First-principles data

1. gaseous InEt2, name: diethylindium: binary-encounter-Bethe (BEB) theory on Hartree-Fock orbitals with an ωB97M-V threshold (remark: not checked against measurements) peak total electron-impact ionization cross section 16.0 Å², electron energy at the peak of the ionization cross section 71 eV